initially bare TiN(100), then modified (N replaced by 3 F: 1.4 per nm²), recoil ejection of TiF2 from the surface, kick along the outward normal to the group TiF2 as a whole with ligands that it shared with its neighbours, which has 4 Ti-N and 4 F-Ti bonds to the surface and whose Ti lies 1.79 Å below the highest atom, 0.71 nm² cell at 0 K; r2SCAN; mean Ti-N bond length between it and the substrate before the kick 2.11 Å; mean F-Ti bond length between it and the substrate before the kick 2.29 Å; mean Ti–F bond distance within the group prior to the kick 2.06 Å; sum of Bader charges over the group's atoms prior to recoil 0.41 e; Bader effective charge of the struck titanium atom before momentum transfer 1.96 e; mean Bader charge on the bonded N neighbors before the kick -1.71 e